Computed values

We ran HSE06 on r²SCAN geometries on an O atom (bonded to 3 Ga; 2.50 Å from the defect) at an O vacancy holding one H (charge +1; as H on metal; the missing O was bonded to 3 Ga and 1 Zn; nearest metals Ga at 2.1 Å, Zn at 2.2 Å, Ga at 2.4 Å, Ga at 2.5 Å and Ga at 3.1 Å) in amorphous InGaZnO4 of low density (5.53 g/cm³) (remark: such values missed their lab check; a learned potential made the glass; the structure isn't a minimum in HSE06) and found that its ¹⁷O quadrupole coupling constant (C_Q) is 5.80 MHz.